Within PBE0-D3(BJ), the gas-phase reaction Ti(NHtBu)(NMe2)3 → Ti(NMe2)3 + NHtBu (remark: not checked against measurements) is found to have a ΔH_diss(298 K) of the bond of 343.8 kJ mol⁻¹ and a reaction entropy at 298 K and 1 bar of 197 J/(mol K).